Computed values

- tetragonal copper manganese arsenide: r2SCAN with spin-orbit coupling in second variation orbital contribution μ_L to the moment of the most magnetic atom in r²SCAN 0.009 μB
- ordered Na₀.₅Li₀.₅Sn (No. 166): r2SCAN modulus of rigidity 12 GPa, Young's modulus 30 GPa